Simulation summary

HSE03 run on Zr3Co2PtAl3 (P-62m), (10-10) surface, 6.0 Å film finished: theoretical E_g = 0.0 eV
HSE run on HfZr2S3Se3, Cl substituting for S in a sheet, 1 in 12 finished: workfunction = 5.1 eV
GGA-PBEsol run on Au3Sn2Sb (C2/c) finished: enthalpy of formation = -0.1 eV per atom
GGA-PBEsol run on YMn2Si (R3m), (11-20) surface, 5.8 Å film (remark: doubtful) finished: workfunction = 4.0 eV
GGA-PBEsol run on Hg3Te2Cl2 (I213), I substituting for Te, 1 in 8 (remark: doubtful) finished: substitutional energy = 0.6 eV
MACE-MPA-0 (machine-learned potential) run on KRuPb2O6 (P21/c) (remark: doubtful) finished: bulk modulus B_0 = 51 GPa
PBEsol+D3(BJ) run on In5SbTe9 (P31m) finished: N(E) within ~0.4 eV of E_F = 0.340 states/eV per atom
HSE03+SOC run on IrIn2 (I4/mcm) finished: theoretical E_g = 0.0 eV
HSE run on HfZrCS (P-3m1), V_C⁰ (next to 6 Hf), 32-atom host supercell, chemical potentials taken from the elemental phases (remark: doubtful: it includes the strain energy of another functional's geometry) finished: E_f = 3.5 eV
HSE12 run on Ti4Zr2Co5Rh (I4/mmm) (remark: doubtful: it includes the strain energy of another functional's geometry) finished: mixing energy relative to Ti2ZrCo3 and Ti2ZrRh3 in the P4/mmm structure = 11.25 meV/atom
HSE03 run on Zr4GeC2As (P-6m2), (11-20) face, 6.7 Å thick layer finished: workfunction = 3.2 eV
HSE run on Hf3AlN (Cmcm), F_N, site fraction 1/6 finished: N(E) within ~0.4 eV of E_F = 0.388 states/eV per atom